{"compound": "Mo(N(CH3)2)4 adsorbed on Si-terminated Mo3Si(110)", "method": "rev-vdW-DF2", "remark": "this method missed its lab check on binding energies; an adsorbed state has a lower form, perhaps behind a barrier", "harmonic free energy of adsorption at 10 Pa (200 °C) [eV]": 0.16, "harmonic free energy of adsorption at 10 Pa (300 °C) [eV]": 0.44, "harmonic free energy of adsorption at 10 Pa (400 °C) [eV]": 0.71}
{"compound": "Si3H8 on Si-terminated MnP-type RhSi(011), axes b < a < c", "method": "r2SCAN+rVV10//rev-vdW-DF2", "remark": "the same calculation in rev-vdW-DF2 missed its lab check on binding energies; some starts fell apart, so it may be short-lived", "harmonic free energy of adsorption at 10 Pa (200 °C) [eV]": 0.07, "harmonic free energy of adsorption at 10 Pa (300 °C) [eV]": 0.38, "harmonic free energy of adsorption at 10 Pa (400 °C) [eV]": 0.68}